First-principles data

Crystal, Symmetry, Method, CBM effective mass [mₑ]
BeCd5Se2Te4, P3m1, r2SCAN meta-GGA, 0.12
KP2Ta, I-42d, WC, 0.69